reaction Ru(cymene)(chd)* + O* → Ru(cyclo[C(C(CH3)2)CHCHC(CH3)CHCH])(chd)* + OH* on Ru(0001), chd: 1,3-cyclohexadiene, cymene: p-cymene / RPBE//rev-vdW-DF2 (remark: this method puts whole depositions too far uphill; a bond is so stretched that an adsorbate may be little more than its pieces) / energy change of the surface reaction, each species adsorbed on its own: -0.66 eV
clean Mo(110) surface, reaction MoOF4 → MoOF3* + F* at a full inhibitor layer of (dimethylamino)trimethylsilane (bound by SiMe3(NMe2) → SiC5H14N* + ½ H2; 2.0 per nm²), less one molecule per cell,, A = 1.54 nm² per cell / rev-vdW-DF2//r2SCAN+rVV10 (remark: not checked against measurements) / reaction energy before product desorption, relative to the separated reactants: -4.03 eV